DFT results

crystal, case, functional, remark, DOS at the Fermi level in cation layer 7 [per eV per cation], DOS at the Fermi level in cation layer 8 [per eV per cation]
a shorted capacitor of polar (Pca21) Hf0.5Zr0.5O2 (001) between Mo(110) electrodes, "8 cation planes thick, ordered alloy, bcc Mo strained to fit the film, abrupt single-domain model, polarization counted from cubic fluorite, with 1 O removed for each outermost cation at its top interface, polarized away from the top interface, planes counted from the interface that the polarization points away from", r²SCAN+rVV10, not checked against measurements, 0.0077, 0.15